We ran PBEsol on substitutional S–V_Al pair diffusion along the Σ3 (111)[1-10] symmetric tilt grain boundary in CsCl-type IrAl (remark: not checked against measurements) and found that its segregation energy from the same defect in bulk IrAl (negative if bound) is 0.30 eV.